Simulation summary

formula  space group  system  theory  remark  result
otherwise H-covered Si(110)  -  band of the bend of SiH bonded to three Si (4 modes per cell) beside the reacting site before the step PH3(g) → PH2* + H* (at two bonded surface atoms (bare Ge and bare Ge)), 1.3 nm² cell  r2SCAN+rVV10  -  harmonic wavenumber (intensity-weighted mean) 626 cm-1; harmonic wavenumber with D in place of H 468 cm-1
HfZrO4  Pc  N on O's site next to Ti on Hf's site, polar orthorhombic phase, Hf and Zr in alternate (001) planes, charge +1, at a 3-fold site of O, C1 symmetry  HSE06 at r2SCAN's lattice  -  bond length N-O (at the defect) 1.472 Å
amorphous In-Ga-Zn oxide (In:Ga:Zn = 3:1:1)  -  O atom (bonded to 4 In; 3.15 Å from the defect) at an O vacancy holding one H (charge -1; as H on metal; the missing O was bonded to 3 In and 1 Zn; nearest metals In at 2.0 Å, Zn at 2.2 Å, In at 2.3 Å, In at 2.3 Å and Ga at 3.0 Å)  LAK on r2SCAN geometries  such values missed their lab check; a learned potential made the glass; it may ionize in a larger cell; metals trap two of the electrons, and in HSE06 such forms are almost never as stable as charge +1; includes a lasting rearrangement of the glass  quadrupole coupling C_Q of ¹⁷O -1.49 MHz
CH3CH2CH2C* → CH3CH2CHC* + H* on Al/Cu-terminated η2-CuAl(001) (axes b < c < a)  -  -  RPBE//rev-vdW-DF2  not checked against measurements  reaction energy (each species adsorbed separately) 0.64 eV